Compound  Symmetry  Theory  Result
ScNi₄As₂  P4₂/mnm, No. 136  r²SCAN  formation energy -0.6 eV per atom
CuGeAsTe  I2₁2₁2₁, No. 24  r²SCAN+rVV10  bulk modulus 66 GPa
olivine-type Ca₂SiSe₄(201) surface  -  r²SCAN  surface energy 0.5 J/m²
Ti5NbC5  C2/m  r²SCAN+rVV10  net magnetic moment 0.0 μB per atom